Compound, Functional, Remark, log₁₀ of the rate coefficient in cm³ molecule⁻¹ s⁻¹ at 100 °C in the high-pressure limit, log₁₀ of the rate coefficient in cm³ molecule⁻¹ s⁻¹ at 200 °C in the high-pressure limit, log₁₀ of the rate coefficient in cm³ molecule⁻¹ s⁻¹ at 300 °C in the high-pressure limit, log₁₀ of the rate coefficient in cm³ molecule⁻¹ s⁻¹ at 400 °C in the high-pressure limit
gas-phase reaction InF₃ + PH₃ → In(PH₂)F₂ + HF, transition-state theory with Eckart tunneling on PW6B95-D3(BJ)//ωB97X-D3(BJ), the same calculation in ωB97M-V missed its lab check on rates, -14.5, -14.2, -14.0, -13.8
silylation channel of the gas-phase InF₃ + SiHCl₃ reaction leading to In(SiCl₃)F₂ + HF, transition-state theory with Eckart tunneling on ωB97M-V//ωB97X-D3(BJ), not checked against measurements, -26.5, -23.9, -22.2, -21.0